r2SCAN gives a Ga atom (bonded to 5 O; 3.96 Å from the defect) at an O vacancy with one H 4.0 Å away (charge -1; as H on metal; the missing O was bonded to 1 In, 1 Ga and 1 Zn; the metals nearest to the vacant site are Ga at 1.4 Å, In at 1.7 Å, Zn at 2.2 Å, Zn at 3.3 Å and In at 3.5 Å) in amorphous form of InGaZnO4 (remark: not checked against measurements; a learned potential made the glass; metals trap two of the electrons, and in HSE06 such forms are almost never as stable as charge +1; without the cell's charged background, about 0.2 eV higher per unit of positive charge; with the core hole its sign may differ) a Ga 1s XPS binding energy shift (initial-state approximation) referenced to the mean of all Ga sites in the defect-free film of -0.60 eV and a Ga 1s binding energy shift without final-state effects, relative to the same atom in the absence of the defect of 0.08 eV.
r2SCAN predicts that a Ga atom (neighbours O at 1.78, 1.86 and 1.89 Å; H at 1.53 Å; nearest metal Zn at 3.21 Å; 1.53 Å from the defect) at an O vacancy holding one H (charge -1; as H on metal; the missing O was bonded to 3 Ga; nearest metals Ga at 1.6 Å, Ga at 1.7 Å, Ga at 2.1 Å, Ga at 3.4 Å and Ga at 3.5 Å) in amorphous In-Ga-Zn oxide (In:Ga:Zn = 1:4:1) (remark: not checked against measurements; a learned potential made the glass; metals trap two of the electrons, and in HSE06 such forms are almost never as stable as charge +1; without the cell's charged background, about 0.2 eV higher per unit of positive charge; with the core hole its sign may differ) has a Ga 1s XPS binding energy shift (initial-state approximation) referenced to the mean of all Ga sites in the defect-free film of -0.40 eV and a Ga 1s binding energy shift without final-state effects, relative to the same atom in the absence of the defect of -0.40 eV.
r2SCAN predicts that a Ga atom (bonded to 5 O; to 4 O without the defect; 3.71 Å from the defect) at an O vacancy with one H 2.4 Å away (charge -1; as H on metal; the missing O was bonded to 1 In and 2 Ga; the metals nearest to the vacant site are Ga at 1.3 Å, In at 1.9 Å, Ga at 2.2 Å, Ga at 3.6 Å and In at 3.6 Å) in a-In-Ga-O (cation ratio In:Ga = 1:1) (remark: not checked against measurements; a learned potential made the glass; metals trap two of the electrons, and in HSE06 such forms are almost never as stable as charge +1; without the cell's charged background, about 0.2 eV higher per unit of positive charge; with the core hole its sign may differ) has a Ga 1s XPS binding energy shift (initial-state approximation) referenced to the mean of all Ga sites in the defect-free film of -0.14 eV and a Ga 1s binding energy shift without final-state effects, relative to the same atom in the absence of the defect of -0.36 eV.
r2SCAN predicts that a Ga atom (bonded to 4 O; 3.28 Å from the defect) at an O vacancy (charge +2; the missing O was bonded to 2 Ga and 1 Zn; nearest metals Zn at 2.4 Å, Ga at 2.5 Å, Ga at 2.8 Å, Ga at 2.9 Å and Zn at 3.3 Å) in a-Ga-Zn-O (cation ratio Ga:Zn = 2:1) (remark: not checked against measurements; a learned potential made the glass; without the cell's charged background, about 0.2 eV higher per unit of positive charge; with the core hole its sign may differ) has a Ga 1s XPS binding energy shift (initial-state approximation) referenced to the mean of all Ga sites in the defect-free film of 0.03 eV and a Ga 1s binding energy shift without final-state effects, relative to the same atom in the absence of the defect of -0.12 eV.
r2SCAN gives a Ga atom (bonded to 4 O; 3.95 Å from the defect) at an O vacancy (charge +2; the missing O was bonded to 3 Ga; nearest metals Ga at 2.0 Å, Ga at 2.0 Å, Ga at 2.3 Å, Ga at 2.8 Å and Ga at 3.0 Å) in a-In-Ga-O (cation ratio In:Ga = 1:5) (remark: not checked against measurements; a learned potential made the glass; without the cell's charged background, about 0.2 eV higher per unit of positive charge; with the core hole its sign may differ) a Ga 1s XPS binding energy shift (initial-state approximation) referenced to the mean of all Ga sites in the defect-free film of 0.35 eV and a Ga 1s binding energy shift without final-state effects, relative to the same atom in the absence of the defect of 0.06 eV.
r2SCAN predicts that a Ga atom (bonded to 4 O; 3.87 Å from the defect) at interstitial H (charge -1; as H on metal; nearest metals Zn at 1.7 Å, Zn at 1.7 Å, Ga at 3.1 Å, Ga at 3.2 Å and Ga at 3.4 Å) in amorphous Ga-Zn oxide (Ga:Zn = 1:1) (remark: not checked against measurements; a learned potential made the glass; usually not the lowest form at this charge; without the cell's charged background, about 0.2 eV higher per unit of positive charge; with the core hole its sign may differ) has a Ga 1s XPS binding energy shift (initial-state approximation) referenced to the mean of all Ga sites in the defect-free film of -0.41 eV and a Ga 1s binding energy shift without final-state effects, relative to the same atom in the absence of the defect of -0.20 eV.
r2SCAN predicts that a Ga atom (bonded to 4 O; 1.91 Å from the defect) at an O vacancy (charge +2; the missing O was bonded to 2 Ga; nearest metals Ga at 1.9 Å, Ga at 2.7 Å, Ga at 2.8 Å, In at 2.8 Å and Ga at 3.1 Å) in amorphous In-Ga oxide (In:Ga = 1:2) (remark: not checked against measurements; a learned potential made the glass; without the cell's charged background, about 0.2 eV higher per unit of positive charge; with the core hole its sign may differ) has a Ga 1s XPS binding energy shift (initial-state approximation) referenced to the mean of all Ga sites in the defect-free film of -0.34 eV and a Ga 1s binding energy shift without final-state effects, relative to the same atom in the absence of the defect of 0.10 eV.
r2SCAN predicts that a Ga atom (bonded to 4 O; 3.21 Å from the defect) at interstitial H (charge -1; as H on metal; nearest metals Zn at 1.6 Å, Ga at 1.8 Å, Ga at 2.7 Å, Ga at 2.8 Å and Ga at 2.8 Å) in a-Ga-Zn-O (cation ratio Ga:Zn = 5:1) (remark: not checked against measurements; a learned potential made the glass; usually not the lowest form at this charge; without the cell's charged background, about 0.2 eV higher per unit of positive charge; with the core hole its sign may differ) has a Ga 1s XPS binding energy shift (initial-state approximation) referenced to the mean of all Ga sites in the defect-free film of 0.12 eV and a Ga 1s binding energy shift without final-state effects, relative to the same atom in the absence of the defect of -0.01 eV.
r2SCAN predicts that a Ga atom (bonded to 4 O; 3.30 Å from the defect) at interstitial H (charge -1; as H on metal; nearest metals Zn at 1.7 Å, Zn at 1.8 Å, Zn at 1.9 Å, Zn at 2.6 Å and Zn at 3.3 Å) in a-Ga-Zn-O (cation ratio Ga:Zn = 1:2) (remark: not checked against measurements; a learned potential made the glass; usually not the lowest form at this charge; without the cell's charged background, about 0.2 eV higher per unit of positive charge; with the core hole its sign may differ) has a Ga 1s XPS binding energy shift (initial-state approximation) referenced to the mean of all Ga sites in the defect-free film of -0.33 eV and a Ga 1s binding energy shift without final-state effects, relative to the same atom in the absence of the defect of -0.01 eV.
r2SCAN predicts that a Ga atom (bonded to 6 O; 3.90 Å from the defect) at interstitial H (charge -1; as H on metal; nearest metals Ga at 1.5 Å, Ga at 2.6 Å, Ga at 2.6 Å, Ga at 2.7 Å and Ga at 3.4 Å) in amorphous form of Ga2O3 (remark: not checked against measurements; a learned potential made the glass; usually not the lowest form at this charge; without the cell's charged background, about 0.2 eV higher per unit of positive charge; with the core hole its sign may differ) has a Ga 1s XPS binding energy shift (initial-state approximation) referenced to the mean of all Ga sites in the defect-free film of -0.41 eV and a Ga 1s binding energy shift without final-state effects, relative to the same atom in the absence of the defect of -0.05 eV.
r2SCAN gives a Ga atom (bonded to 4 O; 3.07 Å from the defect) at an O vacancy with one H 2.0 Å away (charge -1; as H on metal; the missing O was bonded to 1 In and 2 Ga; the metals nearest to the vacant site are In at 1.5 Å, Ga at 2.0 Å, Ga at 2.6 Å, Zn at 3.3 Å and Ga at 3.4 Å) in amorphous In-Ga-Zn-O (In:Ga:Zn = 2:3:1) (remark: not checked against measurements; a learned potential made the glass; it may ionize in a larger cell; metals trap two of the electrons, and in HSE06 such forms are almost never as stable as charge +1; without the cell's charged background, about 0.2 eV higher per unit of positive charge; with the core hole its sign may differ) a Ga 1s XPS binding energy shift (initial-state approximation) referenced to the mean of all Ga sites in the defect-free film of -0.03 eV and a Ga 1s binding energy shift without final-state effects, relative to the same atom in the absence of the defect of 0.06 eV.
r2SCAN predicts that a Ga atom (bonded to 4 O; 2.50 Å from the defect) at interstitial H (charge -1; as H on metal; nearest metals Ga at 1.8 Å, In at 2.1 Å, Ga at 2.5 Å, Zn at 2.6 Å and Ga at 2.6 Å) in amorphous In-Ga-Zn-O (In:Ga:Zn = 1:3:2) (remark: not checked against measurements; a learned potential made the glass; usually not the lowest form at this charge; without the cell's charged background, about 0.2 eV higher per unit of positive charge; with the core hole its sign may differ) has a Ga 1s XPS binding energy shift (initial-state approximation) referenced to the mean of all Ga sites in the defect-free film of 0.07 eV and a Ga 1s binding energy shift without final-state effects, relative to the same atom in the absence of the defect of -0.13 eV.